Simulation summary

- interstitial hydrogen in amorphous tin zinc oxide (Sn:Zn = 2:1), site average: DD-PBE0 (remark: a learned potential made the glass; leaves out levels buried in the valence band, so may be too shallow) occupied KS level of H measured from the conduction-band minimum, q = -1 -2.56 eV